DFT results

Cu2TiTe3 [C2/m], wavelength: 2500, thickness: 10 by r2SCAN+rVV10 => reflectance at 2500 nm 45 %, −ε1/ε2 at 2500 nm 0.00, L* 71, colour coordinate a* 0.00, b* (yellowness/blueness) 0.0, chroma √(a*² + b*²) 0.0